Calculated properties

HSE06@PBE gives the (110) surface of LiAgTe (F-43m) (11.5 Å thick) a calculated direct gap E_g,dir of 1.960 eV.
DFT-PBE gives Cl(O) in zincite (ZnO) (on 1 of 18 sublattice sites) a unit-cell parameter a of 3.315 angstrom, a lattice parameter c of 5.377 angstrom, an average of the 4 shortest interatomic distances from the doping site of 2.428 angstrom and a volumetric strain based on volume per atom of 3.804 %.
WC predicts that TiVSi4 (F222) (remark: doubtful: it includes the strain energy of another functional's geometry) has a formation energy of -0.59 eV per atom.
DFT-PBE predicts that a sheet of ordered W0.5Mo0.5TeS (remark: doubtful) has a ΔE_mix vs. isostructural 2D WMoTe4 and 2D WMoS4 of -82.54 meV/atom.
DFT-HSE06 predicts that the (11-20) surface of ordered InP0.5As0.5 (R3m) (8.6 Å thick) has a calculated direct gap E_g,dir of 1.632 eV.
mBJ predicts that InGaAl2P3As (Ima2) has a calculated electronic band gap of 2.00 eV.
DFT-PBE predicts that O substituting for N (site 1 of 3) in ZrTi4N5 (Immm) (10% O) has a density of states N(E) averaged over approximately E_F ± 0.4 eV of 0.419 states/eV per atom.
DFT-PBEsol predicts that the (10-10) surface of Pd2As (P-62m) (5.8 Å thick) has a density of states N(E) averaged over approximately E_F ± 0.2 eV of 0.462 states/eV per atom.
MACE-MPA-0 (machine-learned potential) predicts that Hf(Ti) (q = 0) (site 2 of 3) in HfTi6N7 (P-1) (vs. pure elements, 28 atoms/cell) has a ΔE_f of 0.08 eV.
DFT-r2SCAN gives a sheet of TiSSe (R3m) (layer count 2) (remark: doubtful: the smearing may have much effect on the result) an E_vac − E_CBM of 5.91 eV.
PBEsol+D3(BJ) predicts that the (10-10) surface of ordered ZnS0.5Se0.5 (P6_3mc) (10.3 Å thick) has a calculated direct gap E_g,dir of 1.517 eV.
DFT-PBEsol predicts that PdNiSi2 (Pmn2_1) (remark: doubtful: it includes the strain energy of another functional's geometry) has a formation energy of -0.56 eV per atom.